Computed values

Compound, Case, Method, Remark, Result
Ruddlesden–Popper (RP) compound Sr4Ti3O10, "(001) film clamped to the lattice of SrMoO3, space group Aea2", HSE06 on r2SCAN+rVV10 geometries, not checked against measurements; its symmetry isn't settled, theoretical E_gap 3.53 eV
"P42/nmc ZrO2 containing 12.5 cation% La, 6.25 cation% Ce and compensating vacancies on 3.12% of O sites", "cell and ions relaxed to zero stress, single Zr26La4Ce2O62 SQS cell", GGA-PBEsol, "not checked against measurements; the tetragonal cell is distorted, and is tetragonal only on average", theoretical E_gap (counting any defect levels) 1.95 eV